Computed values

## La2Zn5Si3 (P4mm, No. 99)
r²SCAN results
wavelength of the dip in R(λ): 740 nm
reflectance at the dip minimum: 53 %

## Sc3AsSe2 (Immm, No. 71)
r²SCAN results
wavelength of the dip in R(λ): 640 nm
reflectance at the dip minimum: 15 %

## Y7Ir2S2 (Imm2, No. 44)
r²SCAN results
wavelength of the dip in R(λ): 430 nm
reflectance at the dip minimum: 34 %

## La3Pd2Zn2Ge4 (Immm)
r²SCAN results
wavelength of the dip in R(λ): 670 nm
reflectance at the dip minimum: 45 %

## alpha2-Ti3Ga
r²SCAN results
wavelength of the dip in R(λ): 410 nm
reflectance at the dip minimum: 49 %

## Mg2InSn2 (Cmmm)
r²SCAN results
wavelength of the dip in R(λ): 640 nm
reflectance at the dip minimum: 60 %

## Ti2Mo2Rh (I4/mmm, No. 139)
r²SCAN results
wavelength of the dip in R(λ): 400 nm
reflectance at the dip minimum: 55 %

## TaVRu (I4mm, No. 107)
r²SCAN results
wavelength of the dip in R(λ): 740 nm
reflectance at the dip minimum: 55 %

## Sc6CS5 (C2/m, No. 12)
r²SCAN results
wavelength of the dip in R(λ): 500 nm
reflectance at the dip minimum: 12 %

## Ca2Ag7Al12 (P-6, No. 174)
r²SCAN results
wavelength of the dip in R(λ): 700 nm
reflectance at the dip minimum: 64 %

## KBaAu2H6 (C2/c, No. 15)
r²SCAN results
wavelength of the dip in R(λ): 640 nm
reflectance at the dip minimum: 12 %

## Ti6Sn2P (P-62m)
r²SCAN results
wavelength of the dip in R(λ): 570 nm
reflectance at the dip minimum: 45 %

## Ba2Rh2GeSi (P4mm, No. 99)
r2SCAN+rVV10 results
wavelength of the dip in R(λ): 480 nm
reflectance at the dip minimum: 30 %

## HfTiBi4 (I422)
r2SCAN+rVV10 results
wavelength of the dip in R(λ): 740 nm
reflectance at the dip minimum: 57 %

## Y5S6 (C2/m, No. 12)
r²SCAN results
wavelength of the dip in R(λ): 510 nm
reflectance at the dip minimum: 4 %

## ZrIr7 (Fm-3m, No. 225)
r²SCAN results
wavelength of the dip in R(λ): 450 nm
reflectance at the dip minimum: 59 %